Calculated properties

Sb6STe8, neutral Vac(Sb) center (site 3 of 3) in a sheet, 30-atom cell, chemical potentials of the pure elements | PBEsol | formation energy 2.0 eV
Ba3Ge2Si2 (No. 71), neutral Vac(Si) center, 35-atom cell, chemical potentials of the pure elements | HSE06 (remark: doubtful: it includes the strain energy of another functional's geometry) | formation energy 0.4 eV
InAl2BN4 (No. 111), neutral Vac(In) center, 32-atom cell, chemical potentials of the pure elements | HSE06 | formation energy 4.2 eV
NbCoAl5 (No. 123), neutral Vac(Nb) center, 28-atom cell, chemical potentials of the pure elements | LDA (remark: doubtful: it includes the strain energy of another functional's geometry) | formation energy 0.6 eV
Y3TaPd12 (P4/mmm), neutral Pd vacancy (site 1 of 5), 32-atom cell, from the pure elements | MACE-MPA-0 (machine-learned potential) | formation energy 1.6 eV
Pd5Au2Cu (No. 55), neutral Pd(Cu) center, 32-atom cell, chemical potentials of the pure elements | HSE06 (remark: doubtful: it includes the strain energy of another functional's geometry) | formation energy 0.4 eV
alpha-NbO2 (No. 88), neutral Vac(O) center (site 4 of 4), 48-atom supercell, Nb-rich conditions | vdW-DF-cx (remark: doubtful: it includes the strain energy of another functional's geometry) | formation energy 2.1 eV
Cu2AsO4 (I41/amd), neutral Cu-on-As antisite, 28-atom cell, from the pure elements | PBEsol | formation energy 2.6 eV